DFT results

Within DFT (PBEsol), a (001)-oriented surface of AgAl$_3$ intermetallic (space group P4/nmm, No. 129) (15.8 Å thick film) is found to have a surface energy γ of 1.19 J/m2.

Within PBEsol+U, U2O2Te (space group I4/mmm) is found to have a maximum local spin moment of 2.156 Bohr magnetons.

Substitutional Pd on the In site (Pd$_\text{In}$) in α′-Ag$_3$In (1 out of 8) was studied in DFT (PBEsol) (remark: doubtful), where its ΔE$_{sub}$ equals -0.13 eV.

the zirconium tin sulfide ZrSnS$_4$ (space group P2$_1$/m, No. 11) was studied in HSE06+D3, where its average interlayer distance d equals 6.071 Å.